First-principles data

compound	system	method	remark	result
amorphous InGaZnO_x (In/Ga/Zn molar ratio 1/3/2)	Ga atom (bonded to 4 O; 2.97 Å from the defect) at interstitial H (charge +1; as a hydroxyl; nearest metals Zn at 2.5 Å, In at 2.5 Å, Ga at 2.5 Å, Zn at 2.6 Å and In at 2.7 Å)	LAK on r2SCAN geometries	such values missed their lab check; a learned potential made the glass	⁷¹Ga C_Q 26.5 MHz
Ga2O3 in the amorphous phase	Ga atom (bonded to 5 O; 3.16 Å from the defect) at an O vacancy holding one H (charge -1; as H on metal; the missing O was bonded to 3 Ga; nearest metals Ga at 1.6 Å, Ga at 1.6 Å, Ga at 2.1 Å, Ga at 3.3 Å and Ga at 3.4 Å)	HSE06 on r2SCAN geometries	such values missed their lab check; a learned potential made the glass; metals trap two of the electrons, and in HSE06 such forms are almost never as stable as charge +1	⁷¹Ga C_Q 20.6 MHz
amorphous InGaZnO_x (In/Ga/Zn molar ratio 1/2/1)	Ga atom (bonded to 4 O; 3.69 Å from the defect) at an O vacancy holding one H (charge -1; as H on metal; the missing O was bonded to 3 In and 1 Ga; nearest metals Ga at 2.3 Å, In at 2.3 Å, In at 2.4 Å, In at 2.5 Å and Zn at 3.1 Å)	LAK on r2SCAN geometries	such values missed their lab check; a learned potential made the glass; it may ionize in a larger cell; metals trap two of the electrons, and in HSE06 such forms are almost never as stable as charge +1; includes a lasting rearrangement of the glass	⁷¹Ga C_Q 16.3 MHz
amorphous InGaZnO4	Ga atom (bonded to 4 O and 1 H; to 4 O without the defect; 1.80 Å from the defect) at interstitial H (charge -1; as H on metal; nearest metals Zn at 1.7 Å, Ga at 1.8 Å, Zn at 2.7 Å, Ga at 2.9 Å and Zn at 3.0 Å)	HSE06 on r2SCAN geometries	such values missed their lab check; a learned potential made the glass; usually not the lowest form at this charge	⁷¹Ga C_Q 20.9 MHz
amorphous gallium-zinc oxide (2:1 Ga:Zn)	Ga atom (bonded to 4 O; 3.40 Å from the defect) (the lower in coupling of 2 such) at an O vacancy holding two H (charge 0; as two H on metals; the missing O was bonded to 3 Ga; nearest metals Ga at 1.9 Å, Ga at 2.0 Å, Ga at 2.4 Å, Ga at 3.3 Å and Ga at 3.4 Å)	HSE06 on r2SCAN geometries	such values missed their lab check; a learned potential made the glass; the sign means little, as η is near 1	⁷¹Ga C_Q 8.9 MHz
amorphous In-Ga-Zn oxide (In:Ga:Zn = 1:4:1)	Ga atom (bonded to 6 O; to 5 O without the defect; 3.97 Å from the defect) at an O vacancy (charge +2; the missing O was bonded to 1 In and 2 Ga; nearest metals Ga at 2.4 Å, In at 2.5 Å, Ga at 2.9 Å, Ga at 2.9 Å and Ga at 3.3 Å)	LAK on r2SCAN geometries	such values missed their lab check; a learned potential made the glass; the sign means little, as η is near 1	⁷¹Ga C_Q 11.3 MHz
amorphous gallium-zinc oxide (5:1 Ga:Zn)	Ga atom (bonded to 5 O at 1.77 to 2.15 Å), defect-free, quenched sample 1	HSE06 on r2SCAN geometries	such values missed their lab check; a learned potential made the glass	⁷¹Ga C_Q 21.0 MHz
amorphous indium-gallium oxide (1:5 In:Ga)	Ga atom (bonded to 4 O; 3.60 Å from the defect) at an O vacancy (charge 0; the missing O was bonded to 3 Ga; nearest metals Ga at 1.4 Å, Ga at 1.5 Å, Ga at 2.3 Å, Ga at 2.7 Å and Ga at 3.4 Å)	r²SCAN	such values missed their lab check; a learned potential made the glass; includes a lasting rearrangement of the glass	⁷¹Ga C_Q -15.3 MHz; asymmetry parameter η of the electric field gradient tensor 0.37